Calculated properties

| Formula | Space group | System | Functional | Remark | Result |
|---|---|---|---|---|---|
| dried a-SiO2 slab with a free OH coverage of 1.4 nm⁻² and strained Si exposed at the surface | - | C atom (bonded to 2 H, C and Si) of intact adsorbed (3-aminopropyl)triethoxysilane, 0.69 nm⁻² coverage | PBEsol ΔSCF on r2SCAN+rVV10 geometries | its lab check passed, but had no case like this; one small patch, and a learned potential made the glass; the surface is metastable, as it has a lower form | core-level C 1s binding energy (from the vacuum level of the adsorbate-free surface, calibrated to one measured line) 290.23 eV |
| ruthenium growth on Ru(0001) by thermal ALD with sequential pulses of Ru(COD)(CO)3 and O3 | - | doses: 10 Pa for 2 s then 100 Pa for 10 s, with 5 s purges, cod: 1,5-cyclooctadiene | a mean-field microkinetic model on rev-vdW-DF2 (worse than guessing on published processes) | this model missed its lab check; the model has no sink for the precursor's carbon, so any that stays limits growth; rests on which adsorbates are assumed to crowd each other; the precursor may go on decomposing, so the real window may end far lower; the film may be impure; near this end, the cycles swing, perhaps falsely, and their mean is taken | lowest temperature of the ALD window (scanned from 50 to 400 °C) 400 °C |
| CuAu-I ordered InGaAs2 | P-4m2 | Au on Ga's site, In and Ga in alternate (001) planes (the real alloy is mostly random), charge 0, atom: Ga with 4 As at 2.43 to 2.49 Å, 4.3 Å from the defect | r2SCAN ΔSCF | such values missed their lab check, which had only other elements; one k-point can split like atoms by about 0.3 eV; less sure, as charge may have moved towards the hole | core-level Ga 2p binding-energy shift (relative to the perfect crystal) -0.17 eV; final-state (screening) part of the Ga 2p shift (relative to the perfect crystal) -0.04 eV |
| BMe3 adsorbed on Si(111), with one H on each top Si atom | - | undissociated, 0.87 molecules/nm² | r2SCAN+rVV10 | - | deformation energy of the surface 0.00 eV; deformation energy of the adsorbate 0.02 eV; interaction energy of the deformed adsorbate and surface -0.27 eV; nonlocal dispersion term of the adsorption energy -0.21 eV |